Computed values

crystal, method, d_min(adatom–C) at the saddle point of the lowest-energy hopping path [Å], "perpendicular height at the transition state for the most favourable hop, referenced to the clean surface's highest atom [Å]", QTAIM (Bader) charge at the saddle point of the lowest-barrier hop [e], adatom spin moment magnitude (Hirshfeld) at the lowest-barrier hopping saddle point [μ_B]
a single Ni adatom on bare TiC(100), r2SCAN+rVV10, 1.80, 1.60, 0.04, 0.00